Computed values

Q: What does DFT (r2SCAN) give for an O atom (bonded to 3 Ga; 3.58 Å from the defect) at interstitial H (charge -1; as a hydroxyl; nearest metals Ga at 2.4 Å, Zn at 2.5 Å, Zn at 2.7 Å, Ga at 3.2 Å and Ga at 3.2 Å) in a-Ga-Zn-O (cation ratio Ga:Zn = 2:1) (remark: not checked against measurements; a learned potential made the glass; metals trap two of the electrons; without the cell's charged background, about 0.2 eV higher per unit of positive charge; with the core hole its sign may differ)?
A: The initial-state ΔBE(O 1s) vs. the O mean in the defect-free film is 0.12 eV and the initial-state ΔBE(O 1s) vs. the same atom without the defect is 0.01 eV.

Task: estimate the DFT (r2SCAN) result for an O atom (bonded to 3 In; 3.20 Å from the defect) at an O vacancy (charge 0; the missing O was bonded to 2 In and 2 Ga; nearest metals Ga at 1.7 Å, Ga at 1.8 Å, In at 2.0 Å, In at 2.4 Å and In at 3.5 Å) in amorphous In-Ga-Zn oxide (In:Ga:Zn = 3:2:1) (remark: not checked against measurements; a learned potential made the glass; includes a lasting rearrangement of the glass; with the core hole its sign may differ).
Answer: initial-state ΔBE(O 1s) vs. the O mean in the defect-free film -0.02 eV and initial-state ΔBE(O 1s) vs. the same atom without the defect 0.19 eV

Task: estimate the DFT (r2SCAN) result for an O atom (bonded to 2 In and 2 Ga; 3.32 Å from the defect) at interstitial H (charge +1; as a hydroxyl; nearest metals Ga at 2.3 Å, In at 2.7 Å, Ga at 3.1 Å, In at 3.3 Å and Ga at 3.3 Å) in a-In-Ga-O (cation ratio In:Ga = 1:2) (remark: not checked against measurements; a learned potential made the glass; without the cell's charged background, about 0.2 eV higher per unit of positive charge; with the core hole its sign may differ).
Answer: initial-state ΔBE(O 1s) vs. the O mean in the defect-free film 0.37 eV and initial-state ΔBE(O 1s) vs. the same atom without the defect 0.05 eV

Q: What does DFT (r2SCAN) give for an O atom (bonded to 2 Ga and 1 Zn; 2.80 Å from the defect) at an O vacancy holding two H (charge +2; as one H on metal and a hydroxyl; the missing O was bonded to 1 Ga and 2 Zn; nearest metals Ga at 1.9 Å, Zn at 2.0 Å, Zn at 2.5 Å, Ga at 3.3 Å and Zn at 3.4 Å) in amorphous In-Ga-Zn oxide (In:Ga:Zn = 1:1:2) (remark: not checked against measurements; a learned potential made the glass; without the cell's charged background, about 0.2 eV higher per unit of positive charge; with the core hole its sign may differ)?
A: The initial-state ΔBE(O 1s) vs. the O mean in the defect-free film is 0.34 eV and the initial-state ΔBE(O 1s) vs. the same atom without the defect is 0.15 eV.

Task: estimate the DFT (r2SCAN) result for an O atom (bonded to 2 In and 1 Ga; 2.83 Å from the defect) at an O vacancy holding one H (charge -1; as H on metal; the missing O was bonded to 1 In and 2 Ga; nearest metals Ga at 1.7 Å, In at 2.0 Å, Ga at 3.0 Å, Ga at 3.5 Å and Ga at 3.5 Å) in amorphous In-Ga oxide (In:Ga = 1:1) (remark: not checked against measurements; a learned potential made the glass; it may ionize in a larger cell; metals trap two of the electrons, and in HSE06 such forms are almost never as stable as charge +1; includes a lasting rearrangement of the glass; without the cell's charged background, about 0.2 eV higher per unit of positive charge; with the core hole its sign may differ).
Answer: initial-state ΔBE(O 1s) vs. the O mean in the defect-free film 0.21 eV and initial-state ΔBE(O 1s) vs. the same atom without the defect -0.03 eV

Task: estimate the DFT (r2SCAN) result for an O atom (bonded to 3 Ga; 2.92 Å from the defect) at an O vacancy holding one H (charge -1; as H on metal; the missing O was bonded to 2 In and 2 Ga; nearest metals In at 1.9 Å, Ga at 1.9 Å, Ga at 2.1 Å, In at 2.6 Å and Ga at 3.5 Å) in a-In-Ga-O (cation ratio In:Ga = 2:1) (remark: not checked against measurements; a learned potential made the glass; metals trap two of the electrons, and in HSE06 such forms are almost never as stable as charge +1; without the cell's charged background, about 0.2 eV higher per unit of positive charge; with the core hole its sign may differ).
Answer: initial-state ΔBE(O 1s) vs. the O mean in the defect-free film 0.79 eV and initial-state ΔBE(O 1s) vs. the same atom without the defect -0.11 eV

Task: estimate the DFT (r2SCAN) result for an O atom (bonded to 2 Ga and 1 Zn; 2.98 Å from the defect) at an O vacancy holding two H (charge +2; as one H on metal and a hydroxyl; the missing O was bonded to 1 Ga and 2 Zn; nearest metals Ga at 1.7 Å, Zn at 2.1 Å, Zn at 2.1 Å, Zn at 2.9 Å and Zn at 3.8 Å) in a-Ga-Zn-O (cation ratio Ga:Zn = 1:1) (remark: not checked against measurements; a learned potential made the glass; without the cell's charged background, about 0.2 eV higher per unit of positive charge; with the core hole its sign may differ).
Answer: initial-state ΔBE(O 1s) vs. the O mean in the defect-free film 0.19 eV and initial-state ΔBE(O 1s) vs. the same atom without the defect 0.23 eV

Task: estimate the DFT (r2SCAN) result for an O atom (bonded to 4 In; 3.53 Å from the defect) (the lower in shift of 2 such) at interstitial H (charge +1; as a hydroxyl; nearest metals In at 2.6 Å, In at 2.7 Å, In at 2.8 Å, In at 2.9 Å and In at 3.0 Å) in amorphous In-Zn oxide (In:Zn = 2:1) (remark: not checked against measurements; a learned potential made the glass; without the cell's charged background, about 0.2 eV higher per unit of positive charge; with the core hole its sign may differ).
Answer: initial-state ΔBE(O 1s) vs. the O mean in the defect-free film -0.35 eV and initial-state ΔBE(O 1s) vs. the same atom without the defect -0.13 eV

Task: estimate the DFT (r2SCAN) result for an O atom (bonded to 3 In and 1 Ga; 3.13 Å from the defect) at an O vacancy holding two H (charge +2; as one H on metal and a hydroxyl; the missing O was bonded to 1 In and 2 Ga; nearest metals Ga at 1.8 Å, Ga at 1.9 Å, In at 2.3 Å, Ga at 3.1 Å and Ga at 3.3 Å) in a-In-Ga-O (cation ratio In:Ga = 1:5) (remark: not checked against measurements; a learned potential made the glass; without the cell's charged background, about 0.2 eV higher per unit of positive charge; with the core hole its sign may differ).
Answer: initial-state ΔBE(O 1s) vs. the O mean in the defect-free film -0.01 eV and initial-state ΔBE(O 1s) vs. the same atom without the defect -0.12 eV

Task: estimate the DFT (r2SCAN) result for an O atom (bonded to 1 In and 2 Zn; 2.59 Å from the defect) at an O vacancy (charge +2; the missing O was bonded to 1 In and 2 Zn; nearest metals Zn at 2.0 Å, Zn at 2.1 Å, In at 2.3 Å, Zn at 3.2 Å and In at 3.6 Å) in a-In-Zn-O (cation ratio In:Zn = 5:1) (remark: not checked against measurements; a learned potential made the glass; without the cell's charged background, about 0.2 eV higher per unit of positive charge; with the core hole its sign may differ).
Answer: initial-state ΔBE(O 1s) vs. the O mean in the defect-free film 0.13 eV and initial-state ΔBE(O 1s) vs. the same atom without the defect 0.56 eV

Q: What does DFT (r2SCAN) give for an O atom (bonded to 2 Ga and 1 Zn; 3.60 Å from the defect) at interstitial H (charge -1; as a hydroxyl; nearest metals Ga at 2.4 Å, In at 2.7 Å, Ga at 3.0 Å, Ga at 3.3 Å and Ga at 3.4 Å) in amorphous In-Ga-Zn-O (In:Ga:Zn = 1:4:1) (remark: not checked against measurements; a learned potential made the glass; metals trap two of the electrons, and in HSE06 such forms are almost never as stable as charge +1; includes a lasting rearrangement of the glass; without the cell's charged background, about 0.2 eV higher per unit of positive charge; with the core hole its sign may differ)?
A: The initial-state ΔBE(O 1s) vs. the O mean in the defect-free film is 0.02 eV and the initial-state ΔBE(O 1s) vs. the same atom without the defect is 0.33 eV.

Q: What does DFT (r2SCAN) give for an O atom (bonded to 2 In and 1 Ga; 2.43 Å from the defect) at interstitial H (charge -1; as a hydroxyl; nearest metals Zn at 2.4 Å, In at 2.6 Å, Ga at 2.6 Å, In at 2.7 Å and In at 2.9 Å) in amorphous In-Ga-Zn-O (In:Ga:Zn = 3:1:1) (remark: not checked against measurements; a learned potential made the glass; metals trap two of the electrons, and in HSE06 such forms are almost never as stable as charge +1; includes a lasting rearrangement of the glass; without the cell's charged background, about 0.2 eV higher per unit of positive charge; with the core hole its sign may differ)?
A: The initial-state ΔBE(O 1s) vs. the O mean in the defect-free film is 0.08 eV and the initial-state ΔBE(O 1s) vs. the same atom without the defect is 0.11 eV.

Task: estimate the DFT (r2SCAN) result for an O atom (bonded to 3 Ga; 2.80 Å from the defect) at an O vacancy holding two H (charge 0; as two H on metals; the missing O was bonded to 3 Ga; nearest metals Ga at 1.9 Å, Ga at 2.2 Å, Ga at 2.6 Å, Ga at 2.7 Å and Ga at 2.9 Å) in amorphous-phase Ga<sub>2</sub>O<sub>3</sub> (remark: not checked against measurements; a learned potential made the glass; with the core hole its sign may differ).
Answer: initial-state ΔBE(O 1s) vs. the O mean in the defect-free film 0.51 eV and initial-state ΔBE(O 1s) vs. the same atom without the defect 0.04 eV

Task: estimate the DFT (r2SCAN) result for an O atom (bonded to 4 Zn; 2.34 Å from the defect) at an O vacancy holding two H (charge +2; as one H on metal and a hydroxyl; the missing O was bonded to 1 In and 3 Zn; nearest metals In at 1.9 Å, Zn at 2.2 Å, Zn at 2.2 Å, Zn at 2.3 Å and In at 3.3 Å) in a-In-Zn-O (cation ratio In:Zn = 1:3) (remark: not checked against measurements; a learned potential made the glass; without the cell's charged background, about 0.2 eV higher per unit of positive charge; with the core hole its sign may differ).
Answer: initial-state ΔBE(O 1s) vs. the O mean in the defect-free film 0.31 eV and initial-state ΔBE(O 1s) vs. the same atom without the defect 0.22 eV

Q: What does DFT (r2SCAN) give for an O atom (bonded to 3 In and 1 Zn; 3.72 Å from the defect) at interstitial H (charge -1; as a hydroxyl; nearest metals Zn at 2.4 Å, Zn at 2.5 Å, In at 2.7 Å, In at 3.0 Å and Zn at 3.1 Å) in amorphous In-Ga-Zn-O (In:Ga:Zn = 5:1:3) (remark: not checked against measurements; a learned potential made the glass; it may ionize in a larger cell; metals trap two of the electrons, and in HSE06 such forms are almost never as stable as charge +1; without the cell's charged background, about 0.2 eV higher per unit of positive charge; with the core hole its sign may differ)?
A: The initial-state ΔBE(O 1s) vs. the O mean in the defect-free film is -0.06 eV and the initial-state ΔBE(O 1s) vs. the same atom without the defect is -0.09 eV.

Task: estimate the DFT (r2SCAN) result for an O atom (bonded to 4 Zn; 3.04 Å from the defect) at interstitial H (charge -1; as a hydroxyl; nearest metals Zn at 2.5 Å, Zn at 2.6 Å, Zn at 2.7 Å, Zn at 2.8 Å and Zn at 2.9 Å) in a-In-Zn-O (cation ratio In:Zn = 1:2) (remark: not checked against measurements; a learned potential made the glass; it may ionize in a larger cell; metals trap two of the electrons, and in HSE06 such forms are almost never as stable as charge +1; includes a lasting rearrangement of the glass; without the cell's charged background, about 0.2 eV higher per unit of positive charge; with the core hole its sign may differ).
Answer: initial-state ΔBE(O 1s) vs. the O mean in the defect-free film 0.23 eV and initial-state ΔBE(O 1s) vs. the same atom without the defect 0.05 eV